Simulation summary

1. wurtzite beryllia, arsenic substituting for beryllium (As_Be): DD-RSH-CAM (remark: an unsure finite-size correction; the host's gap may be too wide) ε(−3/−5) − E_v 10.07 eV, E_c − ε(−3/−5) 1.60 eV
2. a-Si3N4 with 4.3 NH2/nm² and 4.3 NH/nm², bis(ethylcyclopentadienyl)ruthenium adsorbed on a full inhibitor layer of 1,2,4-triazole (bound by triazole + NH2* → C2H2N3* + NH3; 3.4 per nm²), less one molecule per cell,, cell footprint 1.16 nm²: transition-state theory on ωB97M-V//r2SCAN+rVV10 (remark: not checked against measurements; one patch of a glass that a learned potential made; the slab has a lower form; with estimated vibrations) Arrhenius parameter E_a of molecular desorption at 250 °C 1.21 eV, log10 of the molecular desorption rate constant in s⁻¹ at 150 °C 3.8, log10 of the molecular desorption rate constant in s⁻¹ at 250 °C 6.6, log10 of the molecular desorption rate constant in s⁻¹ at 350 °C 8.5
3. solution-phase equilibrium [Al(OH)(H2O)5]²⁺ ⇌ [Al(OH)2(H2O)3]⁺ + H⁺ + H2O (solvent: water): ωB97M-V/SMD//B3LYP-D4 with 12 explicit outer waters (remark: this method missed its lab check; the method's mean absolute error on like measurements is 1.6 log units) acidity constant pK_a at 25 °C 7.5, standard Gibbs energy of reaction (Δ_rG°) at 25 °C 42.9 kJ/mol
4. low-cristobalite SiO2(101) carrying 4.9 single (Q³) SiOH groups per 100 Å², reaction O-Zr(C5H5)(NMe2)2* + H → O-Zr(C5H5)(NMe2)(NMeCH2)* + H2 (hydrogen abstraction by a radical; following O-H* + ZrCp(NMe2)3 → O-Zr(C5H5)(NMe2)2* + HNMe2; the grafted Zr is bonded to one O of the surface), calculated in a cell of 1.63 square nanometers: r2SCAN+rVV10 (remark: not checked against measurements) overall reaction energy ΔE (isolated reactants → isolated products) -0.74 eV, reaction energy from isolated reactants to adsorbed products (before desorption) -0.78 eV, energy of desorption of the volatile reaction product 0.05 eV